formula; space group; case; functional; remark; result
CoMo₂Si₈W; Immm, #71; -; DFT-r2SCAN; -; N(E) within ~0.4 eV of EF 0.278 states/eV per atom
HfSiO; P4/nmm; (100) surface, 8.2 Å film; DFT-PBE; -; surface energy γ 1.1 J/m^2
(100) GeSiW surface; I4mm, #107; 11.4 Å film; DFT-PBEsol; -; surface energy γ 2.6 J/m^2
ordered Cd₀.₅Zn₀.₅Se; P3m1, #156; Bi_Se (next to 3 Cd and 1 Zn), 1 in 16; DFT (LDA); doubtful: the moment doesn't fit the electron count, so bands are partly filled on this k-mesh; computed occupied-unoccupied gap 0.000 eV
corundum-type indium sesquioxide; R3̄c, #167; Mo_In, 1 in 16; DFT-PBEsol; -; substitutional energy 0.8 eV
CoMoSi; F4̄3m, #216; -; DFT-PBEsol; -; "C12 162.5 GPa; C44 91.20 GPa; maximum spin magnetic moment on a single atom 0.301 Bohr magnetons"
HfZrSi2O8; I-4m2; neutral Si vacancy (site 1 of 2), 36-atom cell; DFT-PBE; -; "net spin magnetic moment per cell 4 Bohr magnetons; maximum spin magnetic moment on a single atom 0.693 Bohr magnetons"
Cd₂HgSTe₂; P3m1, #156; Br_Te (next to 1 Cd and 3 Hg), 1 in 8; DFT (LDA); doubtful: it includes the strain energy of another functional's geometry; substitutional energy -0.2 eV